{"formula": "Co2Pt2Al", "sg": "No. 12", "xc": "vdW-DF-C09", "remark": "doubtful: it includes the strain energy of another functional's geometry", "E_form [eV atom⁻¹]": -0.4}
{"formula": "YCrF6", "sg": "No. 225", "xc": "r²SCAN", "E_form [eV atom⁻¹]": -3.8}
{"formula": "Zr2TiS2Se4", "sg": "No. 156", "xc": "LDA", "remark": "doubtful: it includes the strain energy of another functional's geometry", "E_form [eV atom⁻¹]": -1.3}
{"formula": "LuRhPtAu", "sg": "Pmmm", "xc": "SCAN", "remark": "doubtful: it includes the strain energy of another functional's geometry", "E_form [eV atom⁻¹]": -0.9}